Calculated properties

| crystal | space group | case | theory | remark | surface energy per unit area [J/m^2] | experimental value |
|---|---|---|---|---|---|---|
| W2MoSi6 | C222 | (001) surface, 6.6 Å film | GGA-PBE | doubtful: it includes the strain energy of another functional's geometry | 2.11 | - |
| hcp Ru | P63/mmc | (10-10) surface, 11.8 Å film | PET-OMat-S (machine-learned potential) | - | 2.83 | - |
| alpha-quartz GeO2 | - | (0001) slab, 15.2 Å slab | MACE-MPA-0+D3(BJ) (machine-learned potential) | - | 0.81 | - |
| NbMoAs2 | P21/m | (010) surface, 5.2 Å film | GGA-PBE | - | 1.52 | - |
| NaCl-type KI | - | (001) slab, 14.0 Å slab | DFT-LDA | doubtful: it includes the strain energy of another functional's geometry | 0.15 | surface energy = 0.139 J/m² ((001) face, extrapolated to 0 K, cleavage or contact angle) |
| HfTaC2 | P4/mmm | (110) slab, 4.5 Å slab | MACE-MPA-0 (machine-learned potential) | - | 2.03 | - |
| IrPtSi2 | P2_1/m | (010) slab, 5.3 Å slab | DFT-LDA | doubtful: it includes the strain energy of another functional's geometry | 2.39 | - |
| Ti3Pt3Ge2Si | I-4m2 | (100) surface, 6.3 Å film | GGA-PBE | - | 1.94 | - |
| WC-type TaC | - | (11-20) slab, 10.6 Å slab | PET-OMat-S (machine-learned potential) | - | 2.34 | TaC (phase not stated): mean surface energy = 1.29 J/m² (1373 K) |
| TiAg3 | Pm-3m | (111) surface, 7.1 Å film | DFT-LDA | doubtful: it includes the strain energy of another functional's geometry | 1.37 | - |
| WMo2 | Fmmm | (001) surface, 6.7 Å film | GGA-PBE | - | 2.93 | - |
| Ba2N | R-3m | (11-20) slab, 7.9 Å slab | r²SCAN | - | 0.24 | - |
| rutile MoO2 | P4_2/mnm | (001) slab, 8.0 Å slab | revPBE | doubtful: it includes the strain energy of another functional's geometry | 1.20 | - |
| monoclinic HfO2 | P2_1/c | (001) slab, 10.5 Å slab | DFT-LDA | doubtful: it includes the strain energy of another functional's geometry | 2.01 | - |
| NiAl2 | P2_1/m | (010) slab, 4.2 Å slab | PET-OMat-S (machine-learned potential) | - | 1.39 | - |
| GaAl4P5 | I-4m2 | (100) slab, 7.8 Å slab | r²SCAN | doubtful: it includes the strain energy of another functional's geometry | 1.01 | - |
| wurtzite GaAs | P63mc | (10-10) surface, 13.8 Å film | r²SCAN | - | 0.62 | GaAs (F-43m): surface energy = 0.76 J/m² (single crystal, (110) face, double cantilever beam) |
| Mn2IrGe | F-43m | (110) slab, 6.2 Å slab | GGA-PBEsol | - | 2.13 | - |
| L11 PtPd | R-3m | (11-20) surface, 6.9 Å film | GGA-PBEsol | - | 2.15 | - |
| CoNi3 | P63/mmc | (0001) surface, 8.0 Å film | MACE-MPA-0 (machine-learned potential) | - | 2.17 | - |
| NaTl-type LiZn | Fd-3m | (111) surface, 14.2 Å film | PET-OMat-S (machine-learned potential) | - | 0.64 | - |
| WP | P-6m2 | (11-20) surface, 4.8 Å film | MACE-MPA-0 (machine-learned potential) | - | 2.12 | - |
| MnP-type NiGe | - | (100) slab, 13.5 Å slab | PET-OMat-S (machine-learned potential) | - | 1.63 | - |
| FeTeS | Pmn2_1 | (010) slab, 14.6 Å slab | r²SCAN | doubtful | 1.41 | - |